Calculated properties

Task: estimate the AM05 result for tetragonal ordered HgSe0.5Te0.5 in P-4m2 (-3% uniaxial strain along [001]).
Answer: ΔE vs. the undeformed cell 1.827 meV per atom and uniaxial stress (tension positive) -0.602 GPa

Q: What does GGA-PBEsol give for an isolated sheet of SnCuO2 (+1.6% uniaxial strain along a shortest lattice vector, other dimensions held)?
A: The ΔE vs. the undeformed cell is 1.744 meV per atom and the uniaxial membrane stress (negative in compression) is 1.172 N/m.

Q: What does GGA-PBE give for monoclinic SnGe2STe2 in Cm (+1% uniaxial strain along [010])?
A: The ΔE vs. the undeformed cell is 0.472 meV per atom and the uniaxial stress (tension positive) is 0.549 GPa.

Q: What does GGA-PBEsol give for orthorhombic In3NAs2 in Imm2 (+2% biaxial strain in the (001) plane)?
A: The ΔE vs. the undeformed cell is 4.244 meV per atom and the mean biaxial stress (tension positive) is 1.514 GPa.

Task: estimate the DFT-LDA result for rhombohedral graphite (C) (-2% biaxial strain in the (0001) plane).
Answer: ΔE vs. the undeformed cell 33.05 meV per atom and mean biaxial stress (tension positive) -30.01 GPa

Task: estimate the MACE-MPA-0 (machine-learned potential) result for orthorhombic La3TaO7 in Cmmm (+0.5% biaxial strain in the (001) plane).
Answer: ΔE vs. the undeformed cell 0.507 meV per atom and mean biaxial stress (tension positive) 1.036 GPa

Q: What does r²SCAN give for orthorhombic AuAg9In2 in Cmmm (+1.6% uniaxial strain along [100], other dimensions held) (remark: doubtful)?
A: The ΔE vs. the undeformed cell is 2.236 meV per atom.

Q: What does GGA-PBEsol give for NaLiS2 in P3m1 (+1.5% biaxial strain in the (0001) plane)?
A: The ΔE vs. the undeformed cell is 2.015 meV per atom and the mean biaxial stress (tension positive) is 1.203 GPa.

Task: estimate the non-SCC DFTB (tight binding) result for orthorhombic tridymite (SiO2) in C2221 (+1.12% shear strain between [001] and [010]).
Answer: ΔE vs. the undeformed cell 0.178 meV per atom and shearing stress 0.363 GPa

Task: estimate the Stillinger-Weber (force field) result for monoclinic ordered CdS0.5Te0.5 in Cm (+2% biaxial strain in the (010) plane).
Answer: ΔE vs. the undeformed cell 6.837 meV per atom and mean biaxial stress (tension positive) 1.846 GPa

Q: What does GGA-PBE give for Ruddlesden-Popper Ba2PbO4 in I4/mmm (+1.8% shear strain between [001] and [110])?
A: The ΔE vs. the undeformed cell is 0.706 meV per atom and the shearing stress is 0.682 GPa.

Task: estimate the PET-OMAD-S (machine-learned potential) result for tetragonal TiWAl6 in P4/mmm (-2.4% biaxial strain in the (001) plane, other dimensions held).
Answer: ΔE vs. the undeformed cell 18.57 meV per atom and mean biaxial stress (tension positive) -8.392 GPa

Q: What does SevenNet-0 (machine-learned potential) give for KAg2AsO4 in I-42m (+3% uniaxial strain along [110], other dimensions held)?
A: The ΔE vs. the undeformed cell is 3.248 meV per atom and the uniaxial stress (tension positive) is 2.042 GPa.

Task: estimate the CHGNet 0.3.0 (machine-learned potential) result for Ti4AlN3 MAX phase (+1.6% biaxial strain in the (0001) plane, other dimensions held).
Answer: ΔE vs. the undeformed cell 6.727 meV per atom and mean biaxial stress (tension positive) 5.963 GPa

Task: estimate the PET-OMAD-S (machine-learned potential) result for rhombohedral Pt3Pb2TeS in R3m (-1.5% uniaxial strain along [0001], other dimensions held) (remark: doubtful: it relaxed to a cell whose proportions differ from the given one's by over 8%).
Answer: ΔE vs. the undeformed cell 1.387 meV per atom and uniaxial stress (tension positive) -1.423 GPa

Q: What does GGA-PBEsol give for CdS in P63mc (+1.5% uniaxial strain along [0001])?
A: The ΔE vs. the undeformed cell is 1.119 meV per atom and the uniaxial stress (tension positive) is 1.063 GPa.

Task: estimate the GGA-PBEsol result for orthorhombic BaSrHfZrO6 in Pmmm (+1% uniaxial strain along [001]).
Answer: ΔE vs. the undeformed cell 1.015 meV per atom and uniaxial stress (tension positive) 2.311 GPa

Q: What does PET-OMat-S+D3(BJ) (machine-learned potential) give for orthorhombic ordered Ga0.75Al0.25As in Amm2 (-1.5% uniaxial strain along [001])?
A: The ΔE vs. the undeformed cell is 1.091 meV per atom and the uniaxial stress (tension positive) is -1.007 GPa.

Q: What does MACE-MPA-0 (machine-learned potential) give for spinel V3O4 (-2.4% biaxial strain in the (001) plane)?
A: The ΔE vs. the undeformed cell is 6.603 meV per atom and the mean biaxial stress (tension positive) is -3.832 GPa.

Task: estimate the GGA-PBE result for triclinic In2GaAl3P2N4 in P1 (+1.2% biaxial strain in the (001) plane).
Answer: ΔE vs. the undeformed cell 2.997 meV per atom and mean biaxial stress (tension positive) 2.709 GPa

Task: estimate the PET-OMat-S (machine-learned potential) result for tetragonal HfTiZr2O8 in I-42m (-0.75% biaxial strain in the (110) plane).
Answer: ΔE vs. the undeformed cell 0.465 meV per atom and mean biaxial stress (tension positive) -0.980 GPa

Task: estimate the PET-OMat-S (machine-learned potential) result for CuZr in Pm-3m (-0.5% uniaxial strain along [110]).
Answer: ΔE vs. the undeformed cell 0.079 meV per atom and uniaxial stress (tension positive) -0.311 GPa

Q: What does GGA-PBE give for rhombohedral Mg2TiGeO6 in R3 (+1.6% biaxial strain in the (0001) plane)?
A: The ΔE vs. the undeformed cell is 6.038 meV per atom and the mean biaxial stress (tension positive) is 6.081 GPa.

Task: estimate the MACE-MPA-0 (machine-learned potential) result for α-Al2O3 in R-3c (-3.6% biaxial strain in the (0001) plane, other dimensions held).
Answer: ΔE vs. the undeformed cell 46.83 meV per atom and mean biaxial stress (tension positive) -25.93 GPa